monoclinic Hf₂N₂O (C2/c); MS2 (remark: doubtful: it includes the strain energy of another functional's geometry); E − E(P2/c ordering) -29.21 meV/atom